Calculated properties

r2SCAN+D3(BJ) gives Sr2SeS in P4/mmm (1:1 superlattice) a hole eff. mass (directional harmonic avg.) of 0.505 m0.